Computed values

Task: estimate the r2SCAN+rVV10 result for Bi2Cu2ScO4S2 (I4/mmm, no. 139).
Answer: volume-normalized absorption cross section of a small nanosphere in water (400–700 nm) 4.1 μm²/μm³ and volume-normalized absorption cross section of a small nanosphere in water (700–1350 nm) 2.9 μm²/μm³

Q: What does r²SCAN give for ScZrGa (P63/mmc)?
A: The volume-normalized absorption cross section of a small nanosphere in water (400–700 nm) is 15 μm²/μm³ and the volume-normalized absorption cross section of a small nanosphere in water (700–1350 nm) is 5.3 μm²/μm³.

Task: estimate the r²SCAN result for Sr2Cu3AuAs4 (P-4m2, no. 115).
Answer: volume-normalized absorption cross section of a small nanosphere in water (400–700 nm) 16 μm²/μm³ and volume-normalized absorption cross section of a small nanosphere in water (700–1350 nm) 11 μm²/μm³

Q: What does r²SCAN give for MnNi2Rh (P4/mmm, no. 123)?
A: The volume-normalized absorption cross section of a small nanosphere in water (400–700 nm) is 11 μm²/μm³ and the volume-normalized absorption cross section of a small nanosphere in water (700–1350 nm) is 4.1 μm²/μm³.

Q: What does r²SCAN give for Li2MgTl (Fm-3m)?
A: The volume-normalized absorption cross section of a small nanosphere in water (400–700 nm) is 11 μm²/μm³ and the volume-normalized absorption cross section of a small nanosphere in water (700–1350 nm) is 6.4 μm²/μm³.

Q: What does r²SCAN give for NiTe (R3m, no. 160)?
A: The volume-normalized absorption cross section of a small nanosphere in water (400–700 nm) is 21 μm²/μm³ and the volume-normalized absorption cross section of a small nanosphere in water (700–1350 nm) is 4.6 μm²/μm³.

Task: estimate the r²SCAN result for Pt6Cu2Al (P42/mnm, no. 136).
Answer: volume-normalized absorption cross section of a small nanosphere in water (400–700 nm) 15 μm²/μm³ and volume-normalized absorption cross section of a small nanosphere in water (700–1350 nm) 3.0 μm²/μm³

Q: What does r²SCAN give for HfNbRh6 (P-6m2, no. 187)?
A: The volume-normalized absorption cross section of a small nanosphere in water (400–700 nm) is 7.4 μm²/μm³ and the volume-normalized absorption cross section of a small nanosphere in water (700–1350 nm) is 3.9 μm²/μm³.

Task: estimate the r²SCAN result for Sr2PtIn2 (C2/m).
Answer: volume-normalized absorption cross section of a small nanosphere in water (400–700 nm) 28 μm²/μm³ and volume-normalized absorption cross section of a small nanosphere in water (700–1350 nm) 7.0 μm²/μm³

Task: estimate the r²SCAN result for Sc4In3Al (P4/mmm, no. 123).
Answer: volume-normalized absorption cross section of a small nanosphere in water (400–700 nm) 15 μm²/μm³ and volume-normalized absorption cross section of a small nanosphere in water (700–1350 nm) 7.2 μm²/μm³

Task: estimate the r²SCAN result for Mg6HgCd2 (P-62m).
Answer: volume-normalized absorption cross section of a small nanosphere in water (400–700 nm) 6.4 μm²/μm³ and volume-normalized absorption cross section of a small nanosphere in water (700–1350 nm) 1.9 μm²/μm³

Q: What does r²SCAN give for Sr3Ir2Zn3 (Cmcm, no. 63)?
A: The volume-normalized absorption cross section of a small nanosphere in water (400–700 nm) is 18 μm²/μm³ and the volume-normalized absorption cross section of a small nanosphere in water (700–1350 nm) is 5.7 μm²/μm³.